Computed values

Task: estimate the optB88-vdW//rev-vdW-DF2 result for the dissociation of adsorbed Ta(NH)Cl$_{3}$ to adsorbed TaCl$_{3}$ and NH on N-terminated ε-TaN(10$\bar{1}$1) (remark: this method puts whole depositions too far uphill).
Answer: reaction energy (each species adsorbed separately) -0.04 eV

Task: estimate the harmonic transition-state theory on RPBE//rev-vdW-DF2 result for MoF$_{6}$* + Al* -> MoF$_{5}$* + AlF* on Mo (321) (remark: only an estimate, as no saddle converged; a reactant or product has no intact minimum).
Answer: log10 of the backward rate constant in s⁻¹ (300 °C, per site at unit coverages) -8.7

Task: estimate the optB88-vdW//rev-vdW-DF2 result for BHF$_{2}$(ads) → BHF(ads) + F(ads) on the Ir(211) surface (remark: the same calculation in rev-vdW-DF2 missed its lab check; only an estimate, as no saddle converged).
Answer: activation barrier from the adsorbed reactant 0.40 eV and energy of the transition state relative to the gas-phase reactant 0.12 eV

Q: What does LAK on r²SCAN geometries give for a Ga atom (bonded to 4 O at 1.82 to 1.87 Å) (the higher in coupling of 2 such) in a-In–Ga–Zn–O with cation ratio In:Ga:Zn = 2:2:1 (pristine structure from quench run 8) (remark: such values missed their lab check; a learned potential made the glass)?
A: The quadrupole coupling C_Q of ⁷¹Ga is 19.4 MHz.

Task: estimate the a collision-limit estimate on PBE0-D3(BJ) with Lindemann falloff result for the gas-phase reaction ScCp2Cl → ScCpCl + Cp (remark: not checked against measurements).
Answer: log10 of an upper bound on the rate constant in s⁻¹ (300 °C, in 100 Pa of N2) -15.5

Task: estimate the hybrid DFT (HSE06) result for a-In$_{2}$O$_{3}$:H_i (model 5 (180 atoms/cell), Fermi level at E$_{C}$, reservoir ½H$_{2}$) (remark: a learned potential made the glass; the activation energy is too high, to judge by measurements).
Answer: lowest formation energy plus long-range migration barrier (charge +1) -0.31 eV

Q: What does DD-r²SCAN give for Cu on Ge's site in rutile GeO2 (P42/mnm) (in its lowest form at each charge) (remark: the supercell may bias an open shell's anisotropy; not checked against measurements)?
A: The lowest principal value of the elastic dipole (positive if it expands the crystal) (charge 0) is 2.4 eV, the middle principal value of the elastic dipole (positive if it expands the crystal) (charge 0) is 5.4 eV and the highest principal value of the elastic dipole (positive if it expands the crystal) (charge 0) is 8.6 eV.

Q: What does r²SCAN on r²SCAN+rVV10 geometries give for the reaction As-Se + H2O → As-OH + H-Se of one molecule with one As-Se bond in As$_{2}$Se$_{3}$ (amorphous) (one site selected for a low-lying transition state and product, d(As–Se) = 2.4 Å, ∠As–Se–As = 86°, attacked As with 3 Se neighbors, leaving Se with 2 As) (remark: the same calculation in r2SCAN+rVV10 missed its lab check on reaction energies; a learned potential made the glass; the molecule falls apart with next to no barrier)?
A: The reaction energy (from the free gas and the empty glass, negative if favourable) is 0.48 eV.

Task: estimate the rev-vdW-DF2 result for substitutional S on one Si site 1.9 Å below the Si-terminated NbSi$_{2}$(10$\bar{1}$2) surface (remark: this method missed its lab check on pure metals).
Answer: substitution energy (S taken from gaseous H2S minus H2, Si returned to solid Si) -0.14 eV and segregation energy (from the like site 4.1 Å deep, negative if this site is favored) -0.33 eV

Task: estimate the LAK result for orthorhombic Ba$_{3}$Hg$_{10}$In (Immm) (r²SCAN geometry, a < b < c setting).
Answer: ballistic conductance per area (across the (111) plane) 0.278 ×10¹⁵ S/m²

Q: What does transition-state theory on r²SCAN+rVV10 give for the reaction [C2H2N3]* + Ru(EtCp)2 → EtCp* + [C2H2N3]Ru(EtCp) (Ru(EtCp)2 = bis(ethylcyclopentadienyl)ruthenium) at a full inhibitor layer of 1,2,4-triazole (bound by triazole + OH* → C2H2N3* + H2O; 3.4 per nm²) on amorphous SiO$_{2}$ with 4.1 OH/nm² (lateral cell area 1.45 nm², under 10 Pa of gas) (remark: not checked against measurements; a higher saddle may lie on the way; from a constrained structure, not a true saddle; one patch of a glass that a learned potential made; the by-product is still bonded; the slab has a lower form; with estimated vibrations)?
A: The log10 of the net rate per site in s⁻¹, ignoring competing reactions (150 °C) is -33.2, the log10 of the net rate per site in s⁻¹, ignoring competing reactions (250 °C) is -27.5 and the log10 of the net rate per site in s⁻¹, ignoring competing reactions (350 °C) is -23.6.

Q: What does RPBE give for a homoepitaxial Pd adatom on Pd(100) (remark: the same calculation in r2SCAN+rVV10 missed its lab check on metal adatoms; the slab's magnetism may be an artefact)?
A: The adsorption energy from the free atom (negative if bound) is -2.627 eV.

Task: estimate the LAK on r²SCAN geometries result for In$_{2}$O$_{3}$ (Ia-3) doped on In sites at an atomic ratio Zr/(Zr + In) = 6.25% (1.9×10²¹ cm⁻³) (charge-neutral periodic doping, site bonded to 6 oxygen atoms, cell fixed to the undoped r2SCAN lattice, dopant site symmetry 2, no spin-orbit interaction) (remark: not checked against measurements; another form is close in energy, and other methods may prefer it).
Answer: number of free electrons per dopant 1

Q: What does r²SCAN + SOC + Boltzmann transport with a constant relaxation time give for L12 LaPb3 (Pm-3m) (r2SCAN structure) (remark: the same calculation in r2SCAN missed its lab check on Hall coefficients for a constant mean free path; the mean Hall coefficient's sign depends on the scattering that is assumed)?
A: The ordinary weak-field Hall coefficient at 295 K (negative if electron-like) is 3.81 ×10⁻¹⁰ m³/C.

Task: estimate the r²SCAN with semicore states result for an O atom (bonded to 2 In and 2 Ga at 1.91 to 2.42 Å) in a-InGaZnO$_{4}$ model prepared by cooling at 3 K/ps (pristine structure from quench run 3) (remark: such values missed their lab check; a learned potential made the glass).
Answer: quadrupole coupling C_Q of ¹⁷O -4.03 MHz

Q: What does r²SCAN+rVV10 give for wurtzite-structure AlN containing 8.33 at.% calcium and 8.33 at.% zirconium relative to total cations ((0001) film, +3% biaxial strain, one Al$_{40}$Ca$_{4}$Zr$_{4}$N$_{48}$ SQS, single-domain) (remark: not checked against measurements)?
A: The piezoelectric constant e33 is 2.50 C/m², the piezoelectric constant e31 is -0.48 C/m², the piezoelectric constant e15 is -0.15 C/m² and the piezoelectric constant e31,f of a clamped film is -1.74 C/m².